Crystal  Symmetry  System  Method  Remark  Result
rhombohedral Na2TaNbO6  #146  -  SevenNet-l3i5 (machine-learned potential)  -  volume per atom 12.4 Å³ per atom
orthorhombic Fe2CoCu (110)  #47  6.2 Å thick  GGA-PBEsol  -  work function Φ 4.81 eV
tetragonal LuNi2B2C  #139  -  r2SCAN meta-GGA  -  electronic DOS in a window of about ±0.2 eV centered on the Fermi energy 0.475 states/eV per atom
rhombohedral Li2TaSbO6  #148  -  GGA-PBEsol  -  volume per atom 10.5 Å³ per atom
pyrochlore Cd2Ta2O7  -  thallium atom occupying a cadmium lattice site (Tl(Cd)), substitution level 1/8  GGA-PBE  doubtful: it includes the strain energy of another functional's geometry  ΔE_sub 1.23 eV
rhombohedral MgZn5O6  #146  -  GGA-PBEsol  -  formation energy from the elements -1.68 eV/atom
monoclinic RbGeCl3 (100)  #11  10.9 Å thick  PET-OMAD-S (machine-learned potential)  -  surface energy σ 0.11 J m⁻²
β-Y2Si2O7  #12  antimony atom occupying a silicon lattice site (Sb(Si)), substitution level 1/6  PBE0@PBE  -  calculated maximum gap around the Fermi energy 2.622 eV; calculated energy separation between the highest filled and lowest empty states 2.587 eV; net μ_spin per cell 1 μB; maximum local spin moment 0.172 μB
tetragonal CuBiOTe (100)  #129  8.0 Å thick  GGA-PBE  -  conduction band minimum below the vacuum level 3.70 eV
tetragonal TiWRh2 (110)  #123  7.9 Å thick  r2SCAN meta-GGA  -  electronic DOS in a window of about ±0.2 eV centered on the Fermi energy 0.847 states/eV per atom
tetragonal PtPdSi  #119  -  PET-OMAD-S (machine-learned potential)  doubtful  bulk modulus B 197 GPa
orthorhombic HfTi3O8  #71  vanadium atom occupying a titanium lattice site (site 1 of 2), substitution level 1/9  GGA-PBE  -  net μ_spin per cell 1 μB